Calculated properties

When Hg2O (space group Cm) is calculated with r²SCAN+D4, the net spin moment is 0.00 Bohr magnetons per atom.